DFT results

hydrogenated amorphous silicon carbonitride (SiCN:H) with 39% H (modelled as Si36N22C28H54), one triplet O2 molecule, at one cell's bottleneck, centred 2.02 Å from the nearest atom of the undisturbed glass, closest contact O to H 2.09 Å by r2SCAN+rVV10 (remark: the glass is a bond-switching model; the search can miss sites where the gas takes an electron or reacts) → jump distance 8.6 Å, maximum host-atom displacement between the endpoints of the migration step 0.3 Å, single-hop migration barrier from the shallower site (coarser settings) 0.38 eV, single-jump Ea from the more stable side (coarser settings) 0.42 eV
Si-I, complex of a substitutional Ge dopant and a single vacancy, total spin moment of 0 μB in the +2 charge state and 1 μB in the +1 charge state by HISS → offset ΔQ of the potential energy curve minima for charge states +2 and +1 1.53 amu^½ Å, largest atom displacement on changing charge state, +2/+1 0.12 Å
bare C54-TiSi2(001), reaction [C6H6N]* + MoO2Cl2 → Cl* + [C6H6N]MoO2Cl* at a full inhibitor layer of aniline (bound by aniline → C6H6N* + H*; 4.5 per nm²), 1.57 nm² cell by optB88-vdW//r2SCAN+rVV10 (remark: not checked against measurements; from a constrained structure, not a true saddle; the slab has a lower form; the top may be a constrained point on the way into the layer) → transition-state energy relative to the separated reactants 0.64 eV
atomic oxygen adsorbed on a freestanding monolayer of gray arsenic by hybrid DFT (HSE06) → stable charge state at midgap Fermi level 0.00 e, only stable defect charge 0.00 e
a-SiO2 (4.1 OH/nm²), reaction MoF6 → MoF5* + F* at a full inhibitor layer of bis(dimethylamino)dimethylsilane (bound by SiMe2(NMe2)2 + H* → SiC4H12N* + C2H7N; 2.1 per nm²), less one molecule per cell,, lateral cell area 1.45 nm², under 10 Pa of gas by transition-state theory on r2SCAN+rVV10 (remark: not checked against measurements; a product has no bond to the surface, and might desorb; its electronic state is in doubt; one patch of a glass that a learned potential made; the product can fall back, so it assumes a further step that takes 1 s; the reference layer relaxed to a lower form; the slab has a lower form; with estimated vibrations) → log10 of the net rate per site in s⁻¹ at 250 °C, ignoring competing reactions -11.3, log10 of the net rate per site in s⁻¹ at 400 °C, ignoring competing reactions -8.7, log10 of the net rate per site in s⁻¹ at 550 °C, ignoring competing reactions -8.1
RuAl (space group Pm-3m), (110) surface, unreconstructed by r2SCAN+rVV10 on rescaled PBEsol geometries (remark: not checked against measurements) → γ_surf 2.71 J/m²
gas-phase dissociative electron attachment e⁻ + Zn(OH)(Me-amd) → Zn(OH)⁻ + Me-amd, Me-amd: N,N'-dimethylacetamidinato by ωB97M-V//ωB97X-D3(BJ) (remark: not checked against measurements) → thermochemical reaction threshold ΔE(0 K) 2.07 eV
amorphous WO3 with 4.1 OH/nm² (model of the native oxide on W), bis(ethylcyclopentadienyl)ruthenium adsorbed on a full inhibitor layer of (dimethylamino)trimethylsilane (bound by SiMe3(NMe2) + H* → SiC3H9* + C2H7N; 2.7 per nm²), lateral cell area 1.46 nm², under 10 Pa of gas by transition-state theory on rev-vdW-DF2//r2SCAN+rVV10 (remark: not checked against measurements; one patch of a glass that a learned potential made; with estimated vibrations) → log10 of the equilibrium fractional coverage of the molecular (non-dissociated) precursor state at 250 °C, ignoring its reactions -9.3
tetragonal TaP (space group I4_1md), isolated 1.74 nm thick (112) slab, 16 atomic layers thick, inequivalent surfaces, Ta termination on top by PBEsol on rescaled r2SCAN geometries (remark: this method missed its lab check on elements' work functions) → average work function of the top and bottom surfaces 4.21 eV
bare wurtzite ZnO(10-10), surface Zn atom (bonded to 2 O, and to N of the adsorbate; 0.2 Å above the adsorbate-free surface's top heavy atom) beside the adsorbed product of the step Hf(NMe2)4 → Hf(NMe2)3* + NMe2*, coverage 0.75 per nm² by r2SCAN ΔSCF on r2SCAN+rVV10 geometries (remark: its lab check passed, but had no case like this; the product may have lower forms) → zinc 2p3/2 core-electron binding energy shift (ΔCEBE) from the same level in the substrate 0.35 eV, initial-state contribution to the substrate-referenced zinc 2p3/2 binding-energy shift 0.51 eV, final-state component of the Zn 2p3/2 CLS (referenced to the substrate line) -0.16 eV
process GeH2(SiH3)(g) + e⁻ → GeH(SiH3)(g) + H⁺(g) + 2e⁻ by ωB97M-V//ωB97X-D3(BJ) (remark: not checked against measurements) → thermochemical reaction threshold ΔE(0 K) 15.94 eV
GaN (space group P6_3mc), ordered Sc-for-Ga substitution (1 per 6 Ga sites), hexagonal wurtzite, P31m-symmetric Ga5ScN6 cell with no net charge, stretched along [0001], free of lateral and shear stress by DFT (r2SCAN) → strain perpendicular to both the pulling direction and [2-1-10] at 13.9% axial extension -2.1 %, strain perpendicular to both the pulling direction and [2-1-10] at 14.5% axial extension -2.1 %, strain perpendicular to both the pulling direction and [2-1-10] at 15% axial extension -2.1 %, strain perpendicular to both the pulling direction and [2-1-10] at 15.3% axial extension -2.1 %, strain perpendicular to both the pulling direction and [2-1-10] at 15.6% axial extension -2.1 %, strain perpendicular to both the pulling direction and [2-1-10] at 16.2% axial extension -1.9 %